Calculated properties

When a neutral Ge-on-Rh antisite in B20 RhGe [P213] (32-atom cell) is calculated with r2SCAN, the average outward relaxation of the first-neighbor shell around the defect is 0.030 Å and the largest atomic shift in the host crystal is 0.202 Å.
When a neutral O vacancy (next to 2 Si and 1 Ti) in TiSiO4 [Cmmm] (24-atom cell) is calculated with PBE, the average outward relaxation of the first-neighbor shell around the defect is 0.290 Å and the largest atomic shift in the host crystal is 0.340 Å.
When a neutral V_O center (site 2 of 4) in Hf2ZrTiO8 [Cmm2] (24-site supercell) is calculated with PBE, the average outward relaxation of the first-neighbor shell around the defect is 0.100 Å and the largest atomic shift in the host crystal is 0.134 Å.
We ran PBE+D3(BJ) on a neutral In vacancy in InGaS2 [P-6m2] (32-atom cell) and found that its average outward relaxation of the first-neighbor shell around the defect is -0.380 Å and its largest atomic shift in the host crystal is 1.632 Å.
We ran r2SCAN+D3(BJ) on a neutral V_Se center (site 5 of 6) in NbW3S2Se6 [P3m1] (36-site supercell) and found that its average outward relaxation of the first-neighbor shell around the defect is -0.051 Å and its largest atomic shift in the host crystal is 0.052 Å.
When a neutral V_Se center (site 4 of 4) in WSSe [P3m1] (36-site supercell) is calculated with PBE+D3(BJ), the average outward relaxation of the first-neighbor shell around the defect is -0.077 Å and the largest atomic shift in the host crystal is 0.089 Å.
When a neutral Sn_Ge center (site 3 of 5) in Sn3Ge5 [P3m1] (32-site supercell) is calculated with PBE, the average outward relaxation of the first-neighbor shell around the defect is 0.114 Å and the largest atomic shift in the host crystal is 0.176 Å.
When a neutral Ti-on-Be antisite in BeTiB [P-6m2] (24-atom cell) is calculated with PBE, the average outward relaxation of the first-neighbor shell around the defect is 0.100 Å and the largest atomic shift in the host crystal is 0.227 Å.
When a neutral V_Ta center (site 2 of 2) in Ta2WMoP4 [Amm2] (24-site supercell) is calculated with r2SCAN, the average outward relaxation of the first-neighbor shell around the defect is -0.069 Å and the largest atomic shift in the host crystal is 0.091 Å.
We ran r2SCAN on a neutral In-on-P antisite (site 3 of 3) in In3P2Sb [P2] (24-atom cell) and found that its average outward relaxation of the first-neighbor shell around the defect is 0.175 Å and its largest atomic shift in the host crystal is 0.281 Å.
We ran PBE on a neutral Sn_Ge center (site 6 of 6) in SnSi5Ge6 [P3m1] (36-site supercell) and found that its average outward relaxation of the first-neighbor shell around the defect is 0.129 Å and its largest atomic shift in the host crystal is 0.134 Å.
We ran PBE on a neutral Cd_P center in Mg2CdPI2Cl [P4/mmm] (28-site supercell) and found that its average outward relaxation of the first-neighbor shell around the defect is 0.365 Å and its largest atomic shift in the host crystal is 0.416 Å.